Simulation summary

rev-vdW-DF2 predicts that an ordered monolayer of the phosphonic acid C6H7O3P (R-PO(OH)2 → RPO3H* + ½ H2, R = phenyl) on bare CoSi2(111), ending in a Si-Co-Si trilayer (remark: not checked against measurements; a small difference, which magnifies errors; at one density or more, a proton has passed between the heads, so the equation gives their average form; at one density or more, includes a rearrangement of the surface) has an energy change per molecule added on taking the packing density from 3.28 to 4.10 per nm² (negative if energy is released) of -3.0 eV.
optB88-vdW on rev-vdW-DF2 geometries gives an ordered monolayer of the carboxylic acid C13H26O2 (R-COOH → RCOO* + ½ H2, R = dodecyl) on bare Ta(110) (remark: not checked against measurements; a small difference, which magnifies errors; at one density or more, a carboxylate has bent over, and binds through its carbon too) an energy change per molecule added on taking the packing density from 3.72 to 4.35 per nm² (negative if energy is released) of -3.4 eV and an energy change per molecule added on taking the packing density from 4.35 to 5.21 per nm² (negative if energy is released) of -3.5 eV.
optB88-vdW on rev-vdW-DF2 geometries gives an ordered monolayer of the carboxylic acid C8H8O2 (R-COOH → RCOO* + ½ H2, R = benzyl) on (0001) face of bare ruthenium (remark: not checked against measurements; a small difference, which magnifies errors) an energy change per molecule added on taking the packing density from 3.17 to 3.97 per nm² (negative if energy is released) of -2.5 eV and an energy change per molecule added on taking the packing density from 3.97 to 4.54 per nm² (negative if energy is released) of -0.1 eV.
r2SCAN+rVV10 on rev-vdW-DF2 geometries gives an ordered monolayer of the sulfonic acid C6H6O3S (R-SO3H → RSO3* + H*, R = phenyl, H* on a surface anion) on bare monoclinic HfO2(001) (remark: not checked against measurements; the surface may rebuild to a lower form; a small difference, which magnifies errors; at one density or more, includes a rearrangement of the surface) an energy change per molecule added on taking the packing density from 2.53 to 3.79 per nm² (negative if energy is released) of -3.0 eV.
r2SCAN+rVV10 on rev-vdW-DF2 geometries predicts that an ordered monolayer of the carboxylic acid C13H26O2 (R-COOH → RCOO* + H*, R = dodecyl, H* on a surface anion) on bare (001)-oriented monoclinic ZrO2 surface (remark: not checked against measurements; the surface may rebuild to a lower form; a small difference, which magnifies errors; at one density or more, includes a rearrangement of the surface) has an energy change per molecule added on taking the packing density from 2.48 to 3.73 per nm² (negative if energy is released) of -3.3 eV.
r2SCAN+rVV10 on rev-vdW-DF2 geometries gives an ordered monolayer of the thiol C6H5F9S (R-SH → RS* + ½ H2, R = 1H,1H,2H,2H-perfluorohexyl) on (0001) face of bare cobalt (remark: not checked against measurements; a small difference, which magnifies errors) an energy change per molecule added on taking the packing density from 2.72 to 3.17 per nm² (negative if energy is released) of -2.5 eV and an energy change per molecule added on taking the packing density from 3.17 to 3.81 per nm² (negative if energy is released) of -2.6 eV.
r2SCAN+rVV10 on rev-vdW-DF2 geometries gives an ordered monolayer of the silanetriol C11H27NO3Si (O-H* + R-Si(OH)3 → O-Si(OH)2R* + H2O, R = 11-aminoundecyl) on α-quartz SiO2(0001) with 9.7 geminal silanols per nm² (remark: not checked against measurements; the silanes aren't cross-linked; a small difference, which magnifies errors; at one density or more, includes a rearrangement of the surface) an energy change per molecule added on taking the packing density from 3.25 to 4.87 per nm² (negative if energy is released) of -1.7 eV.
rev-vdW-DF2 gives an ordered monolayer of the phosphonic acid C12H24F3O3P (R-PO(OH)2 → RPO3H* + ½ H2, R = 12,12,12-trifluorododecyl) on (111) face of bare gold (remark: not checked against measurements; without the herringbone reconstruction; a small difference, which magnifies errors) an energy change per molecule added on taking the packing density from 3.43 to 3.92 per nm² (negative if energy is released) of -1.3 eV and an energy change per molecule added on taking the packing density from 3.92 to 4.58 per nm² (negative if energy is released) of -1.7 eV.
optB88-vdW on rev-vdW-DF2 geometries predicts that an ordered monolayer of the carboxylic acid C7H6O2 (R-COOH → RCOO* + H*, R = phenyl, H* on a surface anion) on clean rutile TiO2 (110) surface (remark: not checked against measurements; sensitive to the slab's thickness; a small difference, which magnifies errors; at one density or more, not every molecule is bonded to the surface; at one density or more, protons moved, so the layer isn't quite the equation's product) has an energy change per molecule added on taking the packing density from 3.49 to 5.23 per nm² (negative if energy is released) of -1.5 eV.
rev-vdW-DF2 predicts that an ordered monolayer of the carboxylic acid C9H18O2 (R-COOH → RCOO* + ½ H2, R = octyl) on (111) face of bare aluminum (remark: not checked against measurements; a thicker slab binds a little more weakly; a small difference, which magnifies errors) has an energy change per molecule added on taking the packing density from 3.63 to 4.15 per nm² (negative if energy is released) of -2.4 eV and an energy change per molecule added on taking the packing density from 4.15 to 4.84 per nm² (negative if energy is released) of -2.0 eV.
BEEF-vdW on rev-vdW-DF2 geometries gives an ordered monolayer of the carboxylic acid C12H25NO2 (R-COOH → RCOO* + ½ H2, R = 11-aminoundecyl) on unfunctionalized TiN(100) (remark: not checked against measurements; a small difference, which magnifies errors) an energy change per molecule added on taking the packing density from 3.20 to 3.74 per nm² (negative if energy is released) of -3.6 eV and an energy change per molecule added on taking the packing density from 3.74 to 4.48 per nm² (negative if energy is released) of -2.6 eV.
rev-vdW-DF2 gives an ordered monolayer of C6H6O (R-OH → RO* + H*, R = phenyl, H* on a surface anion) on bare α-Al2O3(1-102) (remark: not checked against measurements; a small difference, which magnifies errors) an energy change per molecule added on taking the packing density from 2.74 to 4.11 per nm² (negative if energy is released) of -2.0 eV.
r2SCAN+rVV10 on rev-vdW-DF2 geometries gives an ordered monolayer of the alcohol C4H10O (R-OH → RO* + ½ H2, R = butyl) on (111) face of bare nickel (remark: not checked against measurements; a small difference, which magnifies errors) an energy change per molecule added on taking the packing density from 3.85 to 4.81 per nm² (negative if energy is released) of -1.5 eV and an energy change per molecule added on taking the packing density from 4.81 to 5.50 per nm² (negative if energy is released) of 0.2 eV.
rev-vdW-DF2 gives an ordered monolayer of C6H6O (R-OH → RO* + H*, R = phenyl, H* on a surface anion) on pristine (0001) surface of hexagonal La2O3 (remark: not checked against measurements; a small difference, which magnifies errors; at one density or more, includes a rearrangement of the surface) an energy change per molecule added on taking the packing density from 2.99 to 3.74 per nm² (negative if energy is released) of -2.2 eV and an energy change per molecule added on taking the packing density from 3.74 to 4.99 per nm² (negative if energy is released) of -1.2 eV.
rev-vdW-DF2 predicts that an ordered monolayer of the phosphonic acid C8H19O3P (R-PO(OH)2 → RPO3H* + H*, R = octyl, H* on a surface anion) on unfunctionalized GaN(10-10) (remark: not checked against measurements; a small difference, which magnifies errors; at one density or more, protons moved, so the layer isn't quite the equation's product) has an energy change per molecule added on taking the packing density from 2.43 to 3.04 per nm² (negative if energy is released) of -6.1 eV and an energy change per molecule added on taking the packing density from 3.04 to 4.06 per nm² (negative if energy is released) of -2.3 eV.
optB88-vdW on rev-vdW-DF2 geometries predicts that an ordered monolayer of the phosphonic acid C4H11O3P (R-PO(OH)2 → RPO3H* + H*, R = butyl, H* on a surface anion) on bare rutile GeO2(110) (remark: not checked against measurements; sensitive to the slab's thickness; a small difference, which magnifies errors; at one density or more, not every molecule is bonded to the surface; at one density or more, protons moved, so the layer isn't quite the equation's product; at one density or more, a proton has passed between the heads, so the equation gives their average form) has an energy change per molecule added on taking the packing density from 3.74 to 4.20 per nm² (negative if energy is released) of -1.8 eV.